crystal & symmetry & system & method & remark & result \\
\hline
Li adatom defect in free-standing monolayer MoSe$_2$ (2H phase) & - & - & DFT-HSE06 & depends on the cell's size; not checked against measurements & E$_f$(q = 0), μ_Li = μ(bcc Li) 0.07 eV \\
dissociative electron attachment to gas-phase OsF producing Os⁻ and F & - & - & r2SCAN-D4//ωB97X-D3(BJ) & not checked against measurements; includes a large, rough spin-orbit shift & thermochemical threshold at 0 K 3.65 eV \\
gas-phase reaction InCl3(NH2Me) → InCl3 + MeNH2 & - & - & a collision-limit estimate on PBE0-D3(BJ) & not checked against measurements & log10 of the upper-bound first-order rate constant (s⁻¹) in the high-pressure limit at 200 °C 3.1; log10 of the upper-bound first-order rate constant (s⁻¹) in the high-pressure limit at 300 °C 5.7; log10 of the upper-bound first-order rate constant (s⁻¹) in the high-pressure limit at 400 °C 7.5 \\
ion-pair dissociation channel e⁻ + InOCl → InO⁺ + Cl⁻ + e⁻ (gas phase, cation as loosely bound fragments) & - & - & ωB97M-V//ωB97X-D3(BJ) & not checked against measurements & thermochemical threshold at 0 K 8.43 eV \\
monoclinic P21/c ZrO$_2$ with 6.25% cation-site Gd doping and 1.56% of O sites vacant for charge compensation & - & epitaxially strained to the (001) plane of the polar phase at +1% biaxial strain, in its own lowest-energy orientation, single Zr$_{30}$Gd$_2$O$_{63}$ SQS & DFT-PBEsol & not checked against measurements; 4f levels left out & calculated band gap (counting any defect levels) 3.66 eV \\
TiCr$_2$ & #227 & - & DFT-PBEsol & not checked against measurements & Drude plasma frequency squared, (ħω_p,D)² 18.2 eV² \\
gaseous WCp(CO)⁻ & - & singlet, anion of: carbonyl(cyclopentadienyl)tungsten & ωB97X-D3(BJ) & a ground state's spin is unsure; the ion may have a lower form & Hirshfeld charge on W -0.15 e; Cp ligand charge (Hirshfeld) -0.38 e; Hirshfeld partial charge on the carbonyl (CO) ligand -0.47 e \\
amorphous oxide with a metal composition of In:Ga:Zn = 1:3:2 & - & O atom (bonded to 1 In, 1 Ga and 1 Zn; 3.25 Å from the defect) at interstitial H (charge +1; as a hydroxyl; nearest metals Ga at 2.3 Å, Zn at 2.4 Å, Zn at 2.7 Å, Zn at 2.7 Å and Ga at 3.2 Å) & HSE06 on r2SCAN geometries & such values missed their lab check; a learned potential made the glass & C_Q (e²qQ/h) of ¹⁷O 5.49 MHz \\